Relaxed structures from a DFT study of these cases:
- interstitial O in PtSi (Pnma)
- off-center O on Si's site in PtSi (Pnma)
- off-center O on Pt's site in PtSi (Pnma)
- O at a vacancy of Pt near Pt on Si's site in PtSi (Pnma)

They can include metastable forms and reference structures, such as a clean host or a free molecule. Learned potentials proposed many of the starting structures, and made any amorphous part.

A periodic cell (OPt96Si95), relaxed in PBEsol:
192
Lattice="-11.1608 10.8233 0 11.1608 10.8233 0 0 -10.8233 -11.8373" pbc="T T T"
Si -0.985 6.342 -11.385
Si -0.985 9.893 -11.385
Si -0.977 -8.143 -11.344
Si -0.991 -4.515 -11.336
Si 4.604 -4.505 -11.345
Si -6.585 -0.91 -11.349
Si -0.991 -0.897 -11.336
Si 4.604 -0.906 -11.345
Si -6.57 2.697 -11.344
Si -0.977 2.731 -11.344
Si 4.591 2.715 -11.344
Si 4.576 6.321 -11.349
Pt -2.8 -6.32 -10.744
Pt 2.784 -6.321 -10.704
Pt -2.803 -2.706 -10.738
Pt 2.783 -2.706 -10.704
Pt -8.392 0.902 -10.708
Pt -2.8 0.908 -10.744
Pt 2.784 0.91 -10.704
Pt 2.769 4.51 -10.708
Pt 2.729 8.117 -10.723
Pt 8.352 1.012 -10.581
Pt -2.809 4.4 -10.581
Pt -2.81 8.117 -10.642
Pt 0.002 -6.334 -10.028
Pt -5.607 -2.706 -10.031
Pt -0.008 -2.706 -10.018
Pt 5.568 -2.706 -10.009
Pt -5.6 0.884 -10.016
Pt 0.002 0.923 -10.028
Pt 5.564 0.901 -10.018
Pt -5.597 4.511 -10.018
Pt 5.56 4.527 -10.016
Pt -0.023 4.559 -10.017
Pt -0.026 8.117 -10.017
Pt -0.023 11.676 -10.017
Si -3.794 -4.513 -9.427
Si 1.813 -4.512 -9.387
Si -3.794 -0.898 -9.427
Si 1.813 -0.9 -9.387
Si 7.393 -0.873 -9.362
Si -9.367 2.696 -9.38
Si 1.794 2.716 -9.38
Si -3.768 6.285 -9.362
Si 1.783 6.318 -9.382
Si 1.783 9.916 -9.382
Si -3.793 2.632 -9.334
Si 7.367 2.779 -9.334
Si -1.794 -2.706 -8.398
Si 3.794 -2.706 -8.381
Si -7.384 0.899 -8.382
Si -1.783 0.95 -8.432
Si 3.786 0.907 -8.38
Si -7.375 4.504 -8.38
Si 3.776 4.513 -8.382
Si 9.378 4.462 -8.432
Si -1.806 8.117 -8.351
Si 3.762 8.117 -8.399
Si -1.796 4.48 -8.333
Si -1.796 11.754 -8.333
Pt 0.038 -4.511 -7.751
Pt 0.038 -0.9 -7.751
Pt -5.574 -0.932 -7.744
Pt 5.609 -0.897 -7.738
Pt -5.573 2.683 -7.731
Pt 0.01 2.729 -7.744
Pt 5.588 2.728 -7.731
Pt -5.551 6.309 -7.738
Pt 0.004 6.331 -7.73
Pt 5.587 6.344 -7.744
Pt 0.004 9.904 -7.73
Pt 0.01 13.506 -7.744
Pt -2.763 -0.817 -7.214
Pt 8.398 6.229 -7.214
Pt 2.82 -0.903 -7.066
Pt -8.361 2.711 -7.058
Pt 2.8 2.701 -7.058
Pt -8.341 6.315 -7.066
Pt 2.804 6.31 -7.059
Pt 2.804 9.925 -7.059
Pt -2.782 2.644 -7.006
Pt 8.378 2.767 -7.006
Pt -2.777 6.286 -7.018
Pt -2.777 9.948 -7.018
Si 1.029 -2.706 -6.42
Si -4.59 0.858 -6.398
Si 0.982 0.906 -6.417
Si 6.577 0.923 -6.41
Si -10.179 4.505 -6.417
Si -4.584 4.488 -6.41
Si 0.982 4.52 -6.411
Si 6.57 4.554 -6.398
Si -4.572 8.117 -6.42
Si 0.99 8.117 -6.413
Si 6.52 8.117 -6.363
Si 0.982 11.715 -6.411
Si -0.952 -0.913 -5.437
Si -6.584 2.72 -5.419
Si -1.001 2.692 -5.399
Si 4.577 2.691 -5.419
Si -6.557 6.309 -5.42
Si -0.996 6.309 -5.403
Si 4.586 6.3 -5.411
Si 10.208 6.325 -5.437
Si -6.557 9.926 -5.42
Si -0.996 9.926 -5.403
Si 4.586 9.934 -5.411
Si -1.001 13.543 -5.399
Pt 8.604 8.117 -5.299
Pt 2.771 0.885 -4.79
Pt -2.814 4.415 -4.756
Pt -8.39 4.527 -4.79
Pt 2.764 4.502 -4.784
Pt -8.297 8.117 -4.798
Pt -2.8 8.117 -4.769
Pt 2.751 8.117 -4.771
Pt 2.764 11.733 -4.784
Pt -2.814 11.819 -4.756
Pt -2.841 0.617 -4.714
Pt 8.32 4.795 -4.714
Pt 0.109 -2.706 -4.179
Pt -0.033 0.92 -4.099
Pt -5.596 4.515 -4.095
Pt -0.023 4.519 -4.087
Pt 5.546 4.457 -4.112
Pt -5.563 8.117 -4.096
Pt -0.015 8.117 -4.086
Pt 5.518 8.117 -4.102
Pt -5.596 11.719 -4.095
Pt -0.023 11.716 -4.087
Pt 5.546 11.778 -4.112
Pt -0.033 15.315 -4.099
Si 1.778 -0.926 -3.465
Si -3.756 2.572 -3.471
Si 1.797 2.692 -3.461
Si -9.383 6.338 -3.465
Si -3.771 6.281 -3.468
Si 1.794 6.304 -3.453
Si 1.794 9.931 -3.453
Si -3.771 9.953 -3.468
Si 1.797 13.543 -3.461
Si -3.756 13.663 -3.471
Si 7.494 6.684 -3.321
Si 7.494 9.55 -3.321
O 8.355 8.117 -2.9
Si -1.806 4.475 -2.452
Si 3.789 4.509 -2.461
Si -7.368 8.117 -2.469
Si -1.802 8.117 -2.454
Si -7.39 11.718 -2.472
Si 3.789 11.725 -2.461
Si -1.806 11.76 -2.452
Si 3.771 15.34 -2.472
Si -1.819 0.775 -2.45
Si 3.765 8.117 -2.45
Si -1.819 15.46 -2.45
Pt 0.002 -0.86 -1.823
Pt 0.014 2.704 -1.82
Pt -5.56 6.311 -1.826
Pt 0.018 6.314 -1.813
Pt 5.592 6.323 -1.835
Pt -5.56 9.924 -1.826
Pt 0.018 9.921 -1.813
Pt 5.592 9.912 -1.835
Pt -5.557 13.537 -1.829
Pt 0.014 13.531 -1.82
Pt 5.604 13.521 -1.829
Pt 0.002 17.095 -1.823
Pt -2.768 6.298 -1.155
Pt -8.354 9.918 -1.151
Pt -2.768 9.937 -1.155
Pt 2.806 17.14 -1.151
Pt -2.765 2.653 -1.15
Pt 2.806 2.705 -1.142
Pt 2.812 6.31 -1.131
Pt 2.812 9.925 -1.131
Pt 2.806 13.53 -1.142
Pt -2.765 13.582 -1.15
Pt 8.284 10.071 -0.946
Pt -2.876 16.988 -0.946
Si 0.922 18.941 -0.565
Si 0.988 0.886 -0.507
Si -4.59 4.498 -0.517
Si 0.998 4.5 -0.507
Si -4.592 8.117 -0.513
Si 0.999 8.117 -0.498
Si 6.612 8.117 -0.485
Si -4.59 11.737 -0.517
Si 0.998 11.735 -0.507
Si 6.575 11.734 -0.479
Si -4.586 15.324 -0.479
Si 0.988 15.349 -0.507

A periodic cell (OPt95Si96), relaxed in PBEsol:
192
Lattice="-11.1608 10.8233 0 11.1608 10.8233 0 0 -10.8233 -11.8373" pbc="T T T"
Si 4.601 -4.507 -11.356
Si 4.601 -0.905 -11.356
Si -0.994 -8.115 -11.336
Si -0.987 -4.513 -11.34
Si -6.564 -0.9 -11.336
Si -0.987 -0.899 -11.34
Si -6.564 2.706 -11.349
Si -0.994 2.703 -11.336
Si 4.597 2.705 -11.349
Si -0.991 6.302 -11.32
Si 4.597 6.312 -11.336
Si -0.991 9.933 -11.32
Pt -2.804 -6.305 -10.705
Pt 2.777 -6.317 -10.709
Pt -2.793 -2.706 -10.712
Pt 2.78 -2.706 -10.703
Pt -8.384 0.903 -10.704
Pt -2.804 0.894 -10.705
Pt 2.777 0.905 -10.709
Pt 8.352 0.921 -10.674
Pt -2.809 4.49 -10.674
Pt 2.777 4.509 -10.704
Pt -2.807 8.117 -10.665
Pt 2.781 8.117 -10.692
Pt -0.014 -6.319 -10.007
Pt -5.587 -2.706 -10.016
Pt 0.005 -2.706 -10.02
Pt 5.566 -2.706 -10.028
Pt -5.593 0.909 -10.017
Pt -0.014 0.908 -10.007
Pt 5.563 0.893 -10.028
Pt -5.597 4.518 -10.028
Pt -0.016 4.505 -10.007
Pt 5.568 4.503 -10.017
Pt -0.019 8.117 -10.026
Pt -0.016 11.73 -10.007
Si -3.779 -4.498 -9.374
Si 1.807 -4.514 -9.377
Si -3.779 -0.914 -9.374
Si 1.807 -0.897 -9.377
Si 7.385 -0.892 -9.371
Si -9.365 2.707 -9.377
Si -3.78 2.684 -9.367
Si 1.795 2.705 -9.377
Si 7.381 2.728 -9.367
Si -3.776 6.304 -9.371
Si 1.793 6.313 -9.38
Si 1.793 9.922 -9.38
Si -1.77 -2.706 -8.406
Si 3.792 -2.706 -8.384
Si -1.801 0.846 -8.369
Si -7.378 0.901 -8.382
Si 3.787 0.903 -8.387
Si -7.374 4.509 -8.387
Si -1.811 4.458 -8.356
Si 3.783 4.511 -8.382
Si 9.359 4.565 -8.369
Si -1.807 8.117 -8.359
Si 3.789 8.117 -8.368
Si -1.811 11.777 -8.356
Pt 0.021 -4.514 -7.739
Pt -5.569 -0.913 -7.745
Pt 0.021 -0.898 -7.739
Pt 5.605 -0.904 -7.744
Pt -5.566 2.713 -7.744
Pt 0.007 2.715 -7.736
Pt 5.595 2.698 -7.744
Pt -5.556 6.316 -7.744
Pt -0.005 6.32 -7.748
Pt 5.591 6.325 -7.745
Pt -0.005 9.915 -7.748
Pt 0.007 13.52 -7.736
Pt -2.78 -1.012 -7.06
Pt 2.819 -0.902 -7.061
Pt -8.362 2.712 -7.065
Pt 2.799 2.7 -7.065
Pt -8.342 6.314 -7.061
Pt 2.784 6.309 -7.066
Pt 8.38 6.424 -7.06
Pt 2.784 9.926 -7.066
Pt -2.784 2.599 -7.023
Pt 8.377 2.813 -7.023
Pt -2.781 6.276 -7.038
Pt -2.781 9.959 -7.038
Si 1.022 -2.706 -6.427
Si -4.595 0.872 -6.412
Si 0.971 0.896 -6.399
Si 6.581 0.914 -6.416
Si -10.19 4.516 -6.399
Si -4.58 4.497 -6.416
Si 0.973 4.514 -6.421
Si 6.566 4.54 -6.412
Si -4.579 8.117 -6.419
Si 0.975 8.117 -6.431
Si 0.973 11.721 -6.421
Si 6.664 8.117 -6.34
Si -0.98 -0.942 -5.398
Si -6.581 2.735 -5.435
Si -1.006 2.692 -5.413
Si 4.579 2.677 -5.435
Si -6.56 6.313 -5.421
Si -1.002 6.309 -5.419
Si 4.568 6.265 -5.448
Si 10.181 6.354 -5.398
Si -6.56 9.922 -5.421
Si -1.002 9.926 -5.419
Si 4.568 9.97 -5.448
Si -1.006 13.543 -5.413
Pt -2.837 0.605 -4.75
Pt 2.787 0.901 -4.793
Pt -2.812 4.42 -4.769
Pt -8.374 4.511 -4.793
Pt 2.752 4.512 -4.794
Pt 8.324 4.806 -4.75
Pt -8.352 8.117 -4.781
Pt -2.805 8.117 -4.782
Pt 2.735 8.117 -4.785
Pt 2.752 11.723 -4.794
Pt -2.812 11.815 -4.769
Pt 5.478 8.117 -4.184
Pt 0.05 -2.706 -4.124
Pt -0.014 0.946 -4.09
Pt 5.534 4.432 -4.108
Pt -5.586 4.523 -4.097
Pt -0.029 4.522 -4.095
Pt -5.587 8.117 -4.095
Pt -0.023 8.117 -4.099
Pt -5.586 11.712 -4.097
Pt -0.029 11.713 -4.095
Pt 5.534 11.803 -4.108
Pt -0.014 15.288 -4.09
O 8.271 8.117 -3.584
Si 1.821 -0.893 -3.46
Si -3.763 2.583 -3.482
Si 1.799 2.704 -3.461
Si -9.34 6.305 -3.46
Si -3.772 6.289 -3.47
Si 1.789 6.307 -3.459
Si 7.326 6.587 -3.529
Si 7.326 9.648 -3.529
Si -3.772 9.946 -3.47
Si 1.789 9.928 -3.459
Si 1.799 13.531 -3.461
Si -3.763 13.652 -3.482
Si -1.822 0.865 -2.479
Si -1.809 4.496 -2.458
Si 3.779 4.51 -2.466
Si -7.363 8.117 -2.452
Si -1.802 8.117 -2.462
Si 3.755 8.117 -2.467
Si -7.375 11.718 -2.465
Si -1.809 11.739 -2.458
Si 3.779 11.725 -2.466
Si 3.785 15.34 -2.465
Si -1.822 15.369 -2.479
Si 9.526 8.117 -2.365
Pt 5.624 6.325 -1.858
Pt 5.624 9.91 -1.858
Pt 0.02 -0.878 -1.834
Pt 0.014 2.726 -1.817
Pt -5.553 6.311 -1.82
Pt 0.011 6.315 -1.822
Pt -5.553 9.924 -1.82
Pt 0.011 9.919 -1.822
Pt -5.554 13.528 -1.823
Pt 0.014 13.509 -1.817
Pt 5.607 13.53 -1.823
Pt 0.02 17.113 -1.834
Pt -2.768 2.687 -1.142
Pt 2.808 2.702 -1.145
Pt -2.772 6.31 -1.143
Pt 2.817 6.314 -1.139
Pt -8.352 9.917 -1.134
Pt -2.772 9.925 -1.143
Pt 2.817 9.921 -1.139
Pt 8.402 9.926 -1.099
Pt -2.768 13.547 -1.142
Pt 2.808 13.533 -1.145
Pt -2.759 17.132 -1.099
Pt 2.809 17.141 -1.134
Si 0.989 0.917 -0.492
Si -4.582 4.503 -0.503
Si 0.99 4.515 -0.496
Si -4.587 8.117 -0.5
Si 1 8.117 -0.508
Si 6.596 8.117 -0.505
Si -4.582 11.732 -0.503
Si 0.99 11.72 -0.496
Si 6.587 11.711 -0.513
Si -4.573 15.347 -0.513
Si 0.989 15.318 -0.492
Si 1.005 18.941 -0.503

A periodic cell (OPt96Si95), relaxed in PBEsol:
192
Lattice="-11.1608 10.8233 0 11.1608 10.8233 0 0 -10.8233 -11.8373" pbc="T T T"
Si -0.992 -8.152 -11.35
Si 4.6 -4.504 -11.361
Si 4.6 -0.907 -11.361
Si -0.992 2.741 -11.35
Si -0.998 6.328 -11.377
Si -0.998 9.906 -11.377
Si -0.985 -4.526 -11.336
Si -6.563 -0.901 -11.327
Si -0.985 -0.886 -11.336
Si -6.566 2.713 -11.348
Si 4.594 2.699 -11.348
Si 4.598 6.313 -11.327
Pt -2.806 -6.272 -10.668
Pt 2.787 -6.326 -10.719
Pt 2.789 -2.706 -10.713
Pt -8.377 0.907 -10.706
Pt -2.806 0.86 -10.668
Pt 2.787 0.915 -10.719
Pt 8.352 0.965 -10.653
Pt -2.809 4.447 -10.653
Pt 2.784 4.505 -10.706
Pt -2.807 8.117 -10.692
Pt 2.741 8.117 -10.729
Pt -2.812 -2.706 -10.632
Pt -0.011 -6.369 -10.069
Pt -0.015 -2.706 -10.087
Pt -0.011 0.957 -10.069
Pt -5.614 -2.706 -10.011
Pt 5.576 -2.706 -10.032
Pt -5.593 0.927 -10.017
Pt 5.57 0.888 -10.02
Pt -5.591 4.524 -10.02
Pt -0.019 4.536 -10.011
Pt 5.568 4.485 -10.017
Pt -0.031 8.117 -10.023
Pt -0.019 11.698 -10.011
Si 1.832 -4.519 -9.427
Si 1.832 -0.892 -9.427
Si 7.385 -0.891 -9.382
Si -9.363 2.704 -9.377
Si 1.798 2.708 -9.377
Si -3.776 6.302 -9.382
Si 1.775 6.314 -9.397
Si 1.775 9.921 -9.397
Si -3.717 -4.501 -9.28
Si -3.717 -0.911 -9.28
Si -3.769 2.665 -9.345
Si 7.392 2.747 -9.345
Si 3.8 -2.706 -8.388
Si -7.394 0.913 -8.388
Si 3.785 0.91 -8.389
Si -7.375 4.502 -8.389
Si -1.8 4.482 -8.36
Si 3.767 4.499 -8.388
Si -1.811 8.117 -8.381
Si 3.741 8.117 -8.402
Si -1.8 11.753 -8.36
Si -1.685 -2.706 -8.287
Si -1.734 0.869 -8.346
Si 9.427 4.543 -8.346
Pt 0.103 -4.522 -7.851
Pt 0.103 -0.889 -7.851
Pt -5.586 -0.852 -7.786
Pt 5.575 6.264 -7.786
Pt 5.596 -0.908 -7.746
Pt -5.56 2.715 -7.731
Pt 0.019 2.691 -7.739
Pt 5.601 2.697 -7.731
Pt -5.564 6.32 -7.746
Pt -0.01 6.31 -7.743
Pt -0.01 9.925 -7.743
Pt 0.019 13.544 -7.739
Pt 2.821 -0.889 -7.054
Pt -8.355 2.705 -7.064
Pt 2.805 2.706 -7.064
Pt -8.339 6.301 -7.054
Pt -2.779 6.304 -7.053
Pt 2.766 6.307 -7.074
Pt -2.779 9.931 -7.053
Pt 2.766 9.928 -7.074
Pt -2.628 -0.883 -6.992
Pt -2.768 2.671 -7.034
Pt 8.393 2.741 -7.034
Pt 8.532 6.295 -6.992
Si 1.072 -2.706 -6.513
Si 6.344 8.117 -6.549
Si 0.944 0.833 -6.399
Si -4.565 0.879 -6.406
Si 6.575 0.898 -6.411
Si -4.585 4.513 -6.411
Si 0.971 4.495 -6.427
Si 6.596 4.533 -6.406
Si -10.217 4.578 -6.399
Si -4.582 8.117 -6.422
Si 0.956 8.117 -6.439
Si 0.971 11.74 -6.427
Si -0.974 2.583 -5.396
Si -6.565 2.699 -5.417
Si 4.596 2.713 -5.417
Si -6.565 6.304 -5.414
Si -0.998 6.286 -5.414
Si 4.549 6.283 -5.447
Si -6.565 9.931 -5.414
Si -0.998 9.949 -5.414
Si 4.549 9.952 -5.447
Si -0.974 13.652 -5.396
O -0.202 -2.706 -5.347
Si -1.218 -1.303 -4.87
Si 9.943 6.715 -4.87
Pt 7.932 8.117 -4.95
Pt 2.782 0.941 -4.799
Pt -8.379 4.47 -4.799
Pt -2.8 4.506 -4.776
Pt 2.753 4.515 -4.796
Pt -8.364 8.117 -4.772
Pt -2.81 8.117 -4.777
Pt 2.689 8.117 -4.79
Pt -2.8 11.729 -4.776
Pt 2.753 11.72 -4.796
Pt -2.812 0.924 -4.734
Pt 8.349 4.487 -4.734
Pt -0.019 0.658 -4.126
Pt -0.031 4.435 -4.116
Pt -5.581 4.508 -4.085
Pt 5.557 4.517 -4.101
Pt -5.581 8.117 -4.099
Pt -0.044 8.117 -4.104
Pt 5.365 8.117 -4.122
Pt -5.581 11.727 -4.085
Pt 5.557 11.717 -4.101
Pt -0.031 11.8 -4.116
Pt -0.019 15.577 -4.126
Si 1.816 -0.93 -3.483
Si 1.786 2.693 -3.472
Si -9.345 6.342 -3.483
Si -3.777 6.308 -3.455
Si 1.771 6.295 -3.466
Si -3.777 9.927 -3.455
Si 1.771 9.939 -3.466
Si 1.786 13.542 -3.472
Si -3.786 2.705 -3.448
Si 7.439 6.375 -3.373
Si 7.439 9.86 -3.373
Si -3.786 13.53 -3.448
Pt 9.526 8.117 -2.846
Si -1.798 4.508 -2.462
Si 3.776 4.513 -2.475
Si -7.361 8.117 -2.464
Si -1.798 8.117 -2.452
Si -7.389 11.723 -2.485
Si -1.798 11.727 -2.462
Si 3.776 11.721 -2.475
Si 3.772 15.335 -2.485
Si -1.793 0.865 -2.429
Si 3.723 8.117 -2.438
Si -1.793 15.37 -2.429
Pt 0.001 2.636 -1.857
Pt 0.001 13.599 -1.857
Pt 0.074 -0.875 -1.77
Pt -5.548 6.313 -1.813
Pt -0.002 6.28 -1.846
Pt 5.563 6.321 -1.842
Pt -5.548 9.922 -1.813
Pt 5.563 9.914 -1.842
Pt -0.002 9.955 -1.846
Pt -5.564 13.537 -1.82
Pt 5.597 13.521 -1.82
Pt 0.074 17.11 -1.77
Pt -2.779 2.739 -1.124
Pt 2.801 2.71 -1.15
Pt -2.772 6.326 -1.12
Pt 2.783 6.309 -1.137
Pt -8.318 9.927 -1.148
Pt -2.772 9.909 -1.12
Pt 2.783 9.926 -1.137
Pt -2.779 13.496 -1.124
Pt 2.801 13.525 -1.15
Pt 2.843 17.132 -1.148
Pt 8.315 10.018 -1.05
Pt -2.845 17.041 -1.05
Si 1.011 0.903 -0.489
Si -4.583 4.508 -0.484
Si 0.985 4.47 -0.528
Si -4.571 8.117 -0.47
Si 0.983 8.117 -0.531
Si 6.616 8.117 -0.542
Si -4.583 11.727 -0.484
Si 6.577 11.717 -0.497
Si 0.985 11.765 -0.528
Si -4.583 15.341 -0.497
Si 1.011 15.332 -0.489
Si 0.954 18.941 -0.542
